Calculated properties

SevenNet-l3i5 (machine-learned potential) run on Ag5AuIn4Sb4 (silver gold indium antimonide) in No. 2 finished: ΔE_f = 0.0 eV/atom
r²SCAN run on Rh-Co compound RhCo4 in No. 139, (001) facet, 8.7 Å thick film finished: density of electronic states g(E) within roughly 0.2 eV on either side of the Fermi level = 0.698 states/eV per atom, spin polarisation near the Fermi level = -55.71 %, maximum site-projected spin moment = 2.066 μB
BEEF-vdW run on Pt2NiAgCu8 in P2/m, neutral Cu-on-Pt antisite, 24-atom cell finished: density of electronic states g(E) within roughly 0.4 eV on either side of the Fermi level = 0.458 states/eV per atom
BLYP run on Mg-Cu-Bi compound MgCu4Bi in No. 216, substitutional Mn impurity at the Cu site (MnCu), 1 out of 16 (remark: doubtful) finished: density of electronic states g(E) within roughly 0.4 eV on either side of the Fermi level = 0.361 states/eV per atom
PET-OMAD-S (machine-learned potential) run on Ba4SiBr4 in No. 2 finished: average volume per atom = 42 Å3/atom
PET-OMat-S (machine-learned potential) run on Y3NiAl3Ge2 (yttrium nickel aluminum germanide) in No. 189, (10-10) facet, 17.9 Å thick film finished: surface energy σ = 1.0 J/m²
r²SCAN run on Pd-Ag-Sn compound PdAg4Sn in No. 12, (010) facet, 6.4 Å thick film finished: density of electronic states g(E) within roughly 0.2 eV on either side of the Fermi level = 0.357 states/eV per atom
DFT-LDA run on marrite (AgPbAsS3), substitutional I impurity at the S site (IS) (3-fold site), 1 out of 12 (remark: doubtful) finished: calculated largest eigenvalue gap in the neighborhood of the Fermi level = 0.676 eV
GGA-PBEsol run on InAlBP3 in No. 31 finished: ΔE_f = -0.2 eV/atom
HSE run on BeHg3S4 in I-42m, (100) surface, 11.2 Å film finished: surface energy σ = 0.5 J/m²
GGA-PBEsol run on Cu2ZnSiTe2Se2 in P1 (remark: doubtful: the gap is so narrow that the bands may be inverted) finished: conduction-band effective mass = 0.07 mₑ
r²SCAN+rVV10 run on Mo2CoNiSi2 (molybdenum cobalt nickel silicide) in No. 160, (11-20) facet, 7.7 Å thick film finished: calculated band-gap energy = 0.0 eV